Computed values

Compound & System & Method & Remark & E$_{detach}$ (one atom to an isolated adatom) [eV] \\
\hline
6-atom Ir cluster on α-cristobalite SiO$_2$(101) at 4.9 F nm⁻² & lowest total energy among the structures sampled, no cluster-surface reaction & r2SCAN+rVV10 & this method missed its lab check; an atom lies within the surface; includes the cost of raising sunken adatoms to the surface; rests on an intact structure that is metastable against reacting with the surface; the program warned about an electronic state & 4.27 \\
Ni6 cluster on freestanding monolayer MoS$_2$ with one in 16 top S atoms missing & lowest total energy among the structures sampled, no cluster-surface reaction & r2SCAN+rVV10 & this method missed its lab check; each separated part has a vacancy of its own; rests on an intact structure that is metastable against reacting with the surface & -0.44 \\
W_6 cluster on hydroxylated α-Al$_2$O$_3$(0001) with 15.3 bridging OH groups per nm² & lowest total energy among the structures sampled, no cluster-surface reaction & rev-vdW-DF2 & the same calculation in r2SCAN+rVV10 missed its lab check; may include a change of the surface itself; rests on an intact structure that is metastable against reacting with the surface & 5.01 \\
Mn_3 cluster on monolayer WS$_2$ & lowest total energy among the structures sampled, no cluster-surface reaction & rev-vdW-DF2 & the same calculation in r2SCAN+rVV10 missed its lab check; rests on an intact structure that is metastable against reacting with the surface; its magnetic state differs between methods & 1.95 \\